First-principles data

compound & symmetry & system & functional & result \\
\hline
triclinic Au$_{11}$V$_{6}$O$_{26}$ & #2 & - & r2SCAN+U & mean atomic volume 14.6 Å³ per atom \\
Ru2HoB2 & Fddd & (010)-oriented surface & r²SCAN & surface energy per unit area 2.17 J m-2 \\